{"compound": "CsRb3Hg3", "space_group": "P6_3/m, No. 176", "method": "DFT-r2SCAN", "net spin moment [Bohr magnetons per atom]": 0.00}
{"compound": "NaCa4Al3O9", "space_group": "R-3", "method": "DFT-r2SCAN", "net spin moment [Bohr magnetons per atom]": 0.00}